Ba3Sr3O2Se4 [C2] was studied in r2SCAN, where its ΔE_f equals -2.36 eV atom⁻¹. Mg3Au2Ag3 [P-62m] was studied in TPSS (remark: doubtful: it includes the strain energy of another functional's geometry), where its ΔE_f equals -0.30 eV atom⁻¹.